Simulation summary

According to transition-state theory on HSE06-D3(BJ)//r2SCAN+rVV10, HfCl4 adsorbed on a full inhibitor layer of bis(dimethylamino)dimethylsilane (bound by SiMe2(NMe2)2 + H* → SiC4H12N* + C2H7N; 1.8 per nm²) on amorphous Al$_2$O$_3$ with 7.2 OH/nm² (surface cell area 1.11 nm², p = 10 Pa) (remark: not checked against measurements; one patch of a glass that a learned potential made; the slab has a lower form; with estimated vibrations) has a log10 of the equilibrium fractional coverage by the intact molecule at 250 °C, ignoring reactions of -0.3.
At the r2SCAN+rVV10 level, the reaction Mo(MeCp)(CO)2(NO) → O* + C8H7MoNO2* (Mo(MeCp)(CO)2(NO) = dicarbonyl(methylcyclopentadienyl)(nitrosyl)molybdenum) at a full inhibitor layer of butanethiol (bound by BuSH → C4H9S* + ½ H2; 5.9 per nm²), less one molecule per cell, on clean (110) facet of Mo (1.54 nm² of surface per supercell) (remark: the inhibitors move aside, over an unknown barrier) shows a N–O distance between the reacting atoms in the transition state of 1.67 Å, a N–Mo distance between the reacting atoms in the transition state of 3.18 Å and an O–Mo distance between the reacting atoms in the transition state of 3.29 Å.
According to r2SCAN, an O atom (bonded to 4 In at 2.11 to 2.32 Å) in amorphous In-Ga-O with In:Ga = 3:1 (quenched structure 1, no defects) (remark: such values missed their lab check; a learned potential made the glass) has an electric quadrupole coupling constant C_Q of the O-17 nucleus of -3.59 MHz and an EFG asymmetry parameter η of 0.18.
At the transition-state theory on HSE06-D3(BJ)//r2SCAN+rVV10 level, MoO2Cl2 adsorbed on a full inhibitor layer of bis(dimethylamino)dimethylsilane (bound by SiMe2(NMe2)2 + H* → SiC4H12N* + C2H7N; 2.0 per nm²), less one molecule per cell, on β-Si$_3$N$_4$(0001) with 6.0 OH/nm² and 6.0 NH/nm² (surface cell area 1.50 nm², p = 10 Pa) (remark: not checked against measurements; the slab has a lower form; with estimated vibrations) shows a log10 of the equilibrium fractional coverage by the intact molecule at 400 °C, ignoring reactions of -5.2.
At the rev-vdW-DF2//r2SCAN+rVV10 level, the reaction AlMe3 → AlMe2* + Me* (AlMe3 = trimethylaluminium) at a full inhibitor layer of acetic acid (bound by AcOH → C2H3O2* + ½ H2; 6.7 per nm²) on clean (111) facet of Cu (1.48 nm² of surface per supercell) (remark: not checked against measurements; from a constrained structure, not a true saddle; the inhibitors move aside, over an unknown barrier) shows an energy of the transition state with respect to the separated reactants of 0.25 eV, an activation barrier from the adsorbed state of 0.58 eV and a transition-state destabilization by the inhibitor (positive if raised), inhibited minus uninhibited surface at their respective best sites of 0.81 eV.
According to HSE06, Al on Zn's site next to a vacancy of Zn in wurtzite ZnO [P63mc] (charge +1, spin 1, about Cs symmetry, nucleus: Al with 4 O at 1.73 to 1.81 Å, part of the defect, 4.8 Å from the atom with the most spin) (remark: the isotropic part lacks core polarization) has a ²⁷Al principal hyperfine constant A$_{ii}$ (smallest in magnitude) of 0.06 MHz, an intermediate-magnitude principal value of the ²⁷Al hyperfine tensor of -0.37 MHz and a ²⁷Al principal hyperfine constant A$_{ii}$ (largest in magnitude) of -0.37 MHz.
According to optB88-vdW//rev-vdW-DF2, the reaction Al(C2H5)2(MeCp)* → Al(C2H5)2* + (MeCp)* on Al/Sc-terminated Al3Sc(111) (remark: this method puts whole depositions too far uphill) has a reaction energy for separately adsorbed reactants and products of -0.87 eV.
At the r2SCAN + T-matrix and Boltzmann transport level, a C-on-In substitution in cubic InP [F-43m] (1×10²⁰ cm⁻³ neutral defects, each with 1 unpaired electron and carbon relaxed off-center) (remark: this method missed its lab check; leaves out scattering by the defect's spin or reorientation) shows a suppression of the phonon thermal conductivity at 300 K of 67 % and an extra thermal resistivity at T = 300 K of 31 m K/kW.
According to r2SCAN, an In atom (bonded to 6 O; to 5 O without the defect; 3.02 Å from the defect) at interstitial H (charge -1; as a hydroxyl; nearest metals Zn at 2.5 Å, In at 2.7 Å, Ga at 2.9 Å, In at 3.0 Å and In at 3.0 Å) in a-InGaZnO$_4$ (cooling rate 270 K/ps) (remark: such values missed their lab check, which had only other elements; a learned potential made the glass; it may ionize in a larger cell; metals trap two of the electrons, and in HSE06 such forms are almost never as stable as charge +1; the sign means little, as η is near 1) has a ¹¹⁵In C_Q of 243 MHz and an EFG asymmetry parameter η of 0.94.
According to transition-state theory on ωB97M-V//r2SCAN+rVV10, the reaction Si-H* + Si2Cl6 → Si-Si(SiCl3)Cl2* + HCl (ligand exchange on a hydrogen-ended surface; SiCl3 = trichlorosilyl) on H-saturated Si(100)-(2×1) dimer surface, one H per dimer atom (slab model with a 1.18 nm² lateral cell) (remark: not checked against measurements) has a log10 r (r in s⁻¹ per free site), from the gas phase at 1 Torr and 100 °C of -19.2, a log10 r (r in s⁻¹ per free site), from the gas phase at 1 Torr and 200 °C of -14.9, a log10 r (r in s⁻¹ per free site), from the gas phase at 1 Torr and 300 °C of -12.2, a log10 r (r in s⁻¹ per free site), from the gas phase at 1 Torr and 400 °C of -10.2, a log10[k(100 °C)/s⁻¹], starting from the adsorbed state of -14.5 and a log10[k(200 °C)/s⁻¹], starting from the adsorbed state of -8.7.
At the r2SCAN+rVV10 level, one Al atom on free-standing monolayer graphene with a pore from four removed atoms (one C and its three nearest neighbours) edged by 6 atoms each bearing one H (remark: not checked against measurements) shows a penetration barrier through the sheet from the landing site of 1.22 eV.
According to RPBE//rev-vdW-DF2, splitting of chemisorbed C$_2$H$_2$ into adsorbed CHC and a hydrogen adatom on Si-terminated Mo$_3$Si(110) has an E$_a$ from the adsorbed reactant of 1.02 eV and an E$_a$,app (from the gas-phase reactant) of -0.63 eV.
At the r2SCAN-D4//ωB97X-D3(BJ) level, the gas-phase dissociative ionization e⁻ + TiF4(OMe2) → TiF4⁺ + Me2O + 2 e⁻ (remark: not checked against measurements) shows a thermochemical threshold E$_{th}$(0 K) of 14.96 eV.
At the r2SCAN level, nitrogen substituting for oxygen in amorphous indium zinc oxide with In:Zn = 2:1 (O site with d(O–Zn) = 1.98 Å and d(O–In) = 2.12, 2.12, 2.59 Å in the defect-free cell) (remark: a learned potential made the glass; not checked against measurements, and a related check on crystals missed; a single hole may be bound too weakly; one site in one model) shows a (0/+1) donor level below the conduction band of 0.56 eV and a (0/+1) donor level above the valence band of 0.32 eV.
According to r2SCAN, a Ga atom (neighbours O at 1.88, 1.90, 1.90 and 1.99 Å; nearest metal Ga at 2.76 Å; 2.0 Å from the defect) at an O vacancy (charge +1; the missing O was bonded to 3 Ga; nearest metals Ga at 1.7 Å, Ga at 2.0 Å, Ga at 2.8 Å, Ga at 3.1 Å and Ga at 3.4 Å) in amorphous Ga2O3 (remark: not checked against measurements; a learned potential made the glass; it may ionize in a larger cell; this method's Ga and In couplings were 30 to 70% too small in two measured radicals; the isotropic part lacks core polarization; this form is never the stable one in HSE06) has a Ga-69 isotropic HFCC of 1137 MHz, a smallest-magnitude principal component of the ⁶⁹Ga HFC tensor of 1107 MHz, a ⁶⁹Ga hyperfine tensor eigenvalue of second-largest magnitude of 1111 MHz and a principal value of A(⁶⁹Ga) with the largest magnitude of 1194 MHz.
At the r2SCAN level, an In atom (bonded to 5 O; 2.43 Å from the defect) at interstitial H (charge -1; as a hydroxyl; nearest metals Zn at 2.4 Å, In at 2.4 Å, In at 2.8 Å, Zn at 3.0 Å and In at 3.0 Å) in amorphous In-Zn oxide (In:Zn = 1:2) (remark: such values missed their lab check, which had only other elements; a learned potential made the glass; it may ionize in a larger cell; metals trap two of the electrons, and in HSE06 such forms are almost never as stable as charge +1) shows a ¹¹⁵In C_Q of 232 MHz and an EFG asymmetry parameter η of 0.88.
At the r2SCAN with HSE06 band edges level, interstitial Mo in HfO2 [Pca21] (remark: a lower state may be missing; less sure for a partly filled d or f shell; an unsure finite-size correction; the host's gap may be too narrow) shows a (+5/+6) transition level above the valence band of 1.00 eV, a (+5/+6) transition level below the conduction band of 5.08 eV, a (+4/+5) transition level above the valence band of 1.42 eV, a (+4/+5) transition level below the conduction band of 4.66 eV, a (+3/+4) transition level above the valence band of 2.05 eV and a (+3/+4) transition level below the conduction band of 4.03 eV.
According to transition-state theory on optB88-vdW//r2SCAN+rVV10, bis(cyclopentadienyl)dimethylhafnium adsorbed on a full inhibitor layer of butylphosphonic acid (bound by BuPO3H2 + OH* → PC4H10O3* + H2O; 3.4 per nm²), less one molecule per cell, on amorphous SiO$_2$ with 4.1 OH/nm² (surface cell area 1.45 nm², p = 10 Pa) (remark: not checked against measurements; one patch of a glass that a learned potential made; the slab has a lower form; with estimated vibrations) has a log10 of the equilibrium fractional coverage by the intact molecule at 250 °C, ignoring reactions of -3.8.
According to r2SCAN+rVV10, the reaction HfCl4 → HfCl3* + Cl* at a full inhibitor layer of trimethoxy(propyl)silane (bound by Si(nPr)(OMe)3 → SiC5H13O2* + CH2O* + ½ H2; 2.0 per nm²), less one molecule per cell, on clean (110) facet of W (1.48 nm² of surface per supercell) (remark: the reference layer relaxed to a lower form) has a Hf–Cl distance between the reacting atoms in the transition state of 3.45 Å and a Cl–W distance between the reacting atoms in the transition state of 2.51 Å.
According to r2SCAN, interstitial H at the coincidence interface of Si-terminated CoSi2(111) with β-Si3N4(0001) (0.49 nm² of interface per solute atom, surface cell ratio 4:1, relative rotation 0°, residual Si$_3$N$_4$ strain -1.2% / -1.2%) (remark: not checked against measurements; an idealized interface, with no sites tried inside the Si3N4) has a segregation energy at the most stable site, relative to an interstitial site in bulk CoSi$_2$ (negative = favourable) of -1.54 eV.
At the r2SCAN+rVV10 level, Y substituting for Hf paired with an O vacancy at the 180° domain wall on (010) in polar orthorhombic (Pca2₁) HfO$_2$ (defect complex of charge +1 at (0, 0, 0) and (0.25, -0.25, 0.25) in the paraelectric parent cell, 3-coordinated O site, one per 53 Å² of wall, tetragonal pattern unreversed, polar layers unshifted, oxygen staying within its cation tetrahedron as the wall advances) (remark: not checked against measurements; the wall slides freely from some places; uncorrected for its images' field, which can attract the wall) shows an overall activation energy for the domain wall to cross the defect, easier direction of 0.763 eV and an overall energy barrier for the domain wall to pass the defect, harder direction of 0.906 eV.
According to RPBE//rev-vdW-DF2, the dissociation of adsorbed Ta(NH$_2$)F$_4$ to adsorbed TaF$_4$ and NH$_2$ on N-terminated ε-TaN(10-11) (remark: this method puts whole depositions too far uphill) has a reaction energy for separately adsorbed reactants and products of -0.56 eV.
At the transition-state theory on r2SCAN+rVV10 (no better than guessing on published processes) level, the initial uptake of (cyclopentadienyl)tris(dimethylamido)hafnium after the inhibitor trichloro(propyl)silane (100 Pa; a layer with a one-molecule gap in each cell wherever it stays) on bare W(110) versus amorphous SiO2 with 4.1 OH per nm² (precursor at 10 Pa) (remark: this method missed its lab check on sticking probabilities; first steps on ideal surfaces, not a film's selectivity; one patch of a glass that a learned potential made; the slab has a lower form; this approach missed its lab check on selectivity; uptake on W(110) is rough) shows a log10 of the ratio of the uptake rate on W(110) to that on SiO$_2$ at 150 °C of 0.0 and a log10 of the ratio of the uptake rate on W(110) to that on SiO$_2$ at 250 °C of 0.0.
At the DD-PBE0 on HSE06 geometries level, a Ti-on-Zr substitution in baddeleyite (ZrO$_2$) (charge -2, spin 1, about C1 symmetry, nucleus: O with 3 Zr at 2.12 to 2.18 Å and 1 Ti at 2.35 Å, 2.35 Å from the atom with the most spin) shows a ¹⁷O isotropic hyperfine coupling constant of 0.77 MHz, an anisotropic ¹⁷O hyperfine coupling constant b (A∥ = a + 2b) of 0.74 MHz, an oxygen-17 quadrupole coupling constant (QCC) of 0.76 MHz and a site spin magnetisation (Voronoi-cell integration) of 0.032 electrons.